Calculated properties

Q: What does PBE+D3(BJ) give for WS3 (tungsten(VI) sulfide) (P4/nmm, No. 129) (at 0.5 GPa)?
A: The change in cell volume is -2.194 %.

Q: What does GGA-PBE give for barium strontium zirconium sulfide (BaSrZr2S6) (P-6m2, No. 187) (at 2 GPa)?
A: The change in cell volume is -4.203 %.

Q: What does rev-vdW-DF2 give for MoReSe3Te (P3m1, No. 156) (at 3 GPa)?
A: The change in cell volume is -6.238 %.

Q: What does GGA-PBE give for LiAgB2Si2 (P-3m1, No. 164) (at 3 GPa)?
A: The change in cell volume is -3.769 %.

Task: estimate the r²SCAN result for HfSi3C4 (P3m1, No. 156) (at 20 GPa).
Answer: change in cell volume -8.204 %

Task: estimate the GGA-PBEsol result for barium hafnium zirconium oxide (Ba2HfZrO6) (P4/mmm, No. 123) (at 6 GPa).
Answer: change in cell volume -3.251 %

Q: What does PBE+D3(BJ) give for magnesium tin oxide (MgSn3O4) (P4mm, No. 99) (at 8 GPa)?
A: The change in cell volume is -15.47 %.

Task: estimate the GGA-PBE result for NaLi2CuTiSe4 (P-42m, No. 111) (at 1 GPa).
Answer: change in cell volume -3.488 %

Q: What does GGA-PBE give for In6GeS (P-6m2, No. 187) (at 0.5 GPa)?
A: The change in cell volume is -1.821 %.

Task: estimate the r²SCAN result for AuCu5Sn6 intermetallic (P-3m1, No. 164) (at 4 GPa).
Answer: change in cell volume -3.984 %

Q: What does GGA-PBE give for Rh2S3 (dirhodium trisulfide) (R-3c, No. 167) (at 6 GPa)?
A: The change in cell volume is -3.780 %.

Task: estimate the GGA-PBEsol result for PrBi2O4I (P4/mmm, No. 123) (at 16 GPa).
Answer: change in cell volume -15.09 %